First-principles data

crystal; symmetry; system; method; remark; result
manganese nickel titanium oxide (MnNiTi2O6); R3; neutral Mn vacancy, supercell of 40 atoms; HSEsol; -; "theoretical gap between filled and empty levels 1.111 eV; net spin moment of the cell 5 μB; largest spin moment on one atom 3.992 μB"
ordered Cs0.5Rb0.5MgBr1.5I1.5; P-6m2; -; r2SCAN; doubtful: it includes the strain energy of another functional's geometry; energy of mixing from Cs2Mg2Br3I3 and Rb2Mg2Br3I3 in the P-6m2 structure 1.270 meV/atom
ordered Ge0.75Si0.25; C2/m; (100) surface, film thickness: 13.0 Å, termination: H; PBEsol; -; ionization potential 4.47 eV
Zn3SSeTe; P3m1; Bi substituting for S (site 2 of 2), 1 in 6; r2SCAN+rVV10; -; "net spin moment of the cell 1 μB; largest spin moment on one atom 0.174 μB"
MoS2; -; sheet; WC; -; ionization potential 5.95 eV
ordered PtGe0.375Si0.625; Pm; neutral Ge vacancy (next to 1 Ge, 6 Pt and 1 Si), 32-atom supercell, referenced to the pure elements; PBEsol; doubtful: it includes the strain energy of another functional's geometry; formation energy 1.20 eV
ordered Mg0.125Zn0.875S0.75Se0.25; P3m1; -; PBEsol; -; formation energy -0.84 eV/atom
magnesium cadmium zinc oxide (MgCd3Zn2O6); Cm; -; PBEsol; -; formation energy -1.41 eV/atom
titanium chromium antimonide (TiCrSb2); -; thin film exposing the (10-10) face, thickness ~14 Å, As replacing the outermost Sb atoms; r2SCAN; doubtful; magnetic moment 0.64 μB/atom
MgZn3O4; Cm; Mn substituting for Zn (site 1 of 3), under -2.4% of biaxial strain in the (11-20) plane, 1 in 12; r2SCAN; -; substitution energy -0.36 eV
Si2GeP3; -; nanosheet; HSE06; -; ionization potential 6.23 eV
tantalum ruthenium oxide (TaRuO4); Pmmm; -; r2SCAN; -; density of states within about 0.4 eV of the Fermi level 0.530 states/eV per atom
AgCu5Sn2; Pmm2; Cd substituting for Sn (site 1 of 2), 12.5% Cd; PBEsol; -; density of states within about 0.4 eV of the Fermi level 0.274 states/eV per atom
ordered Hf0.25Zr0.75; P63/mmc; Na incorporated on the Zr sublattice, Na doping level: 16.7%; WC; -; density of states within about 0.4 eV of the Fermi level 1.118 states/eV per atom
zirconium tin sulfide (ZrSnS4); -; thin film exposing the (110) face, roughly 8 Å in thickness, corresponding to a {100} face of the cubic parent; PBE; -; electron affinity 5.24 eV
In7Te10; R32; I substituting for Te (site 2 of 5), 1 in 20; PET-OMat-S (machine-learned potential); -; substitution energy -0.31 eV